First-principles data

cubic ZrZnCoAl (No. 216) by HISS → mean electron effective mass 1.15 m_e
tetragonal CuZn2AlS4 (No. 121) by LDA → mean electron effective mass 0.19 m_e
rhombohedral Li2NbSbO6 (No. 148) by optPBE-vdW → mean electron effective mass 0.70 m_e
rhombohedral RbRhS2 (No. 166) by PBEsol → mean electron effective mass 0.35 m_e
orthorhombic Be2C3 (No. 58) by GLLB-SC → mean electron effective mass 0.37 m_e
Ca4PTe2Cl (I4/mmm) by LDA (VWN) (remark: doubtful) → mean electron effective mass 0.37 m_e
triclinic ordered Hf0.75Zr0.25O2 (No. 1) by LDA → mean electron effective mass 1.39 m_e
rhombohedral Zn3GaAlSe6 (No. 160) by HSE06 (remark: doubtful: the gap is so narrow that the bands may be inverted) → mean electron effective mass 0.12 m_e
rhombohedral ordered CdS0.2Se0.8 (No. 160) by MGGAC → mean electron effective mass 0.16 m_e
tetragonal Cs2CaI4 (No. 139) by PBEsol → mean electron effective mass 0.57 m_e
La2HfZrN2O4 (C2) by vdW-DF-cx → mean electron effective mass 0.62 m_e
monoclinic CsCdHgGaSe4 (No. 5) by r2SCAN+D4 → mean electron effective mass 0.24 m_e
monoclinic Ca2BiNbO6 (No. 12) by r²SCAN → mean electron effective mass 0.50 m_e
LiAg2BiCl6 (R3) by PBEsol → mean electron effective mass 0.81 m_e
SrMg2Se3 (Immm) by vdW-DF2 → mean electron effective mass 0.15 m_e
monoclinic In2AlGaSbAs3 (No. 8) by r²SCAN (remark: doubtful: the gap is so narrow that the bands may be inverted) → mean electron effective mass 0.03 m_e
orthorhombic caesium nitrite (No. 38) by r²SCAN (remark: doubtful) → mean electron effective mass 2.62 m_e
Sc4Ga3N7 (Immm) by PBEsol → mean electron effective mass 0.40 m_e
trigonal ordered In0.5Al0.5N (No. 156) by vdW-DF-cx → mean electron effective mass 0.16 m_e
trigonal SrInGeH (No. 156) by PBEsol → mean electron effective mass 0.24 m_e
monoclinic SnPt3O8 (No. 12) by r²SCAN → mean electron effective mass 1.38 m_e
hexagonal CsNaS (No. 194) by PBEsol → mean electron effective mass 0.29 m_e
tetragonal Cs2Rb2OIBr (No. 107) by r²SCAN → mean electron effective mass 0.38 m_e
rhombohedral Al4BN5 (No. 160) by HSE06 → mean electron effective mass 0.38 m_e
rhombohedral SrCdSSe (No. 160) by PBEsol → mean electron effective mass 0.16 m_e
monoclinic Cu2Al2SeSTe2 (No. 5) by PBEsol → mean electron effective mass 0.15 m_e
Fr2NaGaClF5 (I4mm) by PBEsol → mean electron effective mass 0.43 m_e
tetragonal AgIn4AlSe8 (No. 111) by optPBE-vdW → mean electron effective mass 0.11 m_e
monoclinic Ba4Tl3InBi2As2 (No. 8) by PBEsol+D3(BJ) → mean electron effective mass 0.39 m_e
rhombohedral ordered AlP0.6As0.4 (No. 160) by PBEsol → mean electron effective mass 0.32 m_e
monoclinic Pb2CdO2I2 (No. 12) by optPBE-vdW → mean electron effective mass 0.50 m_e
monoclinic SrCa3Cd2O6 (No. 5) by r²SCAN → mean electron effective mass 0.34 m_e